First-principles data

alpha-quartz SiO2 (P3221), Re on Si's site, charge -1, spin 2, about C2 symmetry, nucleus: O with 1 Si at 1.58 Å and 1 Re at 1.97 Å, 1.97 Å from the atom with the most spin, mean of 2 alike; PBEsol on HSE06 geometries (remark: the ground state is unsure); isotropic ¹⁷O hyperfine coupling a: -4.14 MHz; axial ¹⁷O hyperfine coupling b (A∥ = a + 2b): 2.61 MHz; quadrupole coupling eQVzz/h of ¹⁷O: -3.55 MHz; net spin on the atom (in its Voronoi cell): 0.200 electrons
baddeleyite-type hafnium dioxide, Si–H complex (Si$_{Hf}$–H$_{i}$), charge 0, spin 1/2, about C1 symmetry, nucleus: O with 1 Si at 1.64 Å and 2 Hf at 2.11 to 2.21 Å, 1.64 Å from the atom with the most spin; DD-PBE0 on HSE06 geometries (remark: this charge is never the stable one); isotropic ¹⁷O hyperfine coupling a: -43.9 MHz; axial ¹⁷O hyperfine coupling b (A∥ = a + 2b): -8.56 MHz; quadrupole coupling eQVzz/h of ¹⁷O: -3.19 MHz; net spin on the atom (in its Voronoi cell): 0.049 electrons